{"formula": "Mo", "sg": "Im-3m, No. 229", "case": "unsupported (110) film with a thickness of 4.01 nm, made, 18 atomic layers, 300 K, current along [1-1-1]", "xc": "DFT (r2SCAN)", "remark": "not checked against measurements", "ballistic-limit G/W (chemical potential shift Δμ = -0.2 eV) [G₀/nm]": 58.6, "ballistic-limit G/W (chemical potential shift Δμ = -0.1 eV) [G₀/nm]": 60.9, "ballistic-limit G/W (chemical potential shift Δμ = +0.1 eV) [G₀/nm]": 66.1, "ballistic-limit G/W (chemical potential shift Δμ = +0.2 eV) [G₀/nm]": 70.7}
{"formula": "Rh", "sg": "Fm-3m", "case": "free-standing 0.22 nm thick (111) film, 1 atomic layer, 300 K, current along [10-1]", "xc": "RPBE on rescaled r2SCAN geometries", "remark": "not checked against measurements", "ballistic conductance per unit width G/W [G₀/nm]": 9.32, "ballistic conductance normalised to cross-sectional area [×10¹⁵ S/m²]": 3.25, "conductance per unit cross section relative to bulk in the ballistic limit": 1.44, "conductivity relative to bulk at the same constant relaxation time": 1.50, "percentage of ballistic conductance carried by majority-spin electrons [%]": 31}
{"formula": "CoSi2", "sg": "Fm-3m", "case": "free-standing 1.53 nm thick (111) film, 15 atomic layers, both faces Si-terminated and cut 0.77 Å above the next Co layer, 300 K, current along [1-21]", "xc": "DFT (r2SCAN)", "remark": "not checked against measurements", "ballistic conductance per unit width G/W [G₀/nm]": 15.6, "ballistic conductance normalised to cross-sectional area [×10¹⁵ S/m²]": 0.790, "conductance per unit cross section relative to bulk in the ballistic limit": 0.973, "conductivity relative to bulk at the same constant relaxation time": 0.813}
{"formula": "RhAl", "sg": "Pm-3m, No. 221", "case": "unsupported (110) film with a thickness of 0.63 nm, made, 3 atomic layers, with 8 Cl atoms/nm² adsorbed in an ordered layer on the top face, 300 K, current along [1-10]", "xc": "RPBE on rescaled r2SCAN geometries", "remark": "not checked against measurements; the adsorbed atoms are so close that they probably repel and overlap", "ballistic conductance per unit width G/W [G₀/nm]": 3.11, "ballistic conductance normalised to cross-sectional area [×10¹⁵ S/m²]": 0.376, "conductance per unit cross section relative to bulk in the ballistic limit": 0.897, "conductivity relative to bulk at the same constant relaxation time": 0.456, "fraction of the adsorbate-free film's ballistic conductance along the same lattice direction": 0.568}